Calculated properties

crystal & space group & functional & elastic shear modulus [GPa] & elastic modulus (E) [GPa] & ν & mass density [g/cm³] & bulk modulus under hydrostatic loading [GPa] & A^U & measured \\
\hline
Fe$_2$Ir & Cmcm, No. 63 & r²SCAN & 103 & 268 & 0.30 & 12.9 & 221 & 0.73 & - \\
HfZr$_2$N$_3$ & P$\bar{3}$m1, No. 164 & r²SCAN & 159 & 397 & 0.25 & 9.36 & 268 & 0.43 & - \\
VPd$_9$Zn$_2$ & P4/mmm, No. 123 & r²SCAN & 53.8 & 146 & 0.36 & 10.9 & 175 & 1.6 & - \\
CaRh4As2 & P42/mnm & r²SCAN & 60.9 & 163 & 0.34 & 8.80 & 171 & 0.50 & - \\
Li2S2O7 & Pnma & r²SCAN & 21.9 & 55.3 & 0.26 & 2.40 & 38.1 & 0.54 & - \\
PbMg$_2$Cl$_6$ & P$\bar{3}$1m, No. 162 & r2SCAN+rVV10 & 16.3 & 43.2 & 0.32 & 3.49 & 40.3 & 1.3 & - \\
Na2P2S6 & P21/m & r²SCAN & 5.4 & 14.3 & 0.32 & 2.07 & 12.8 & 4.6 & - \\
InTa$_2$S$_4$ & Imm2, No. 44 & r²SCAN & 29.8 & 75.6 & 0.27 & 6.48 & 48.5 & 4.5 & - \\
LaRh$_2$Cu$_4$ & I4/mmm, No. 139 & r²SCAN & 48.8 & 132 & 0.35 & 9.35 & 143 & 0.56 & - \\
LaCuZr2N4 & Cmcm & r²SCAN & 116 & 290 & 0.26 & 7.09 & 197 & 0.20 & - \\
YFe$_4$Al$_8$ & I4/mmm, No. 139 & r²SCAN & 88.7 & 213 & 0.20 & 4.62 & 118 & 0.27 & - \\
La$_4$BiSb$_2$Te & P2/m, No. 10 & r2SCAN+rVV10 & 32.4 & 81.8 & 0.26 & 6.75 & 57.5 & 1.9 & - \\
Gd(OH)3 & P63/m & r²SCAN & 31.3 & 83.0 & 0.32 & 5.51 & 76.4 & 0.33 & density 5.56 g/cm³ \\
Co(BF$_4$)F & C2/c, No. 15 & r2SCAN+U & 11.5 & 29.7 & 0.30 & 3.07 & 23.9 & 3.8 & - \\
FeNiSb$_4$ & P2/m, No. 10 & r²SCAN & 46.3 & 117 & 0.26 & 8.00 & 72.3 & 6.8 & Fe0.5Ni0.5Sb2 (alloy, loellingite, Pnnm): density 8.12 g/cm³ \\
LaSc2Si4 & Immm & r²SCAN & 61.1 & 152 & 0.24 & 4.12 & 98.1 & 0.54 & - \\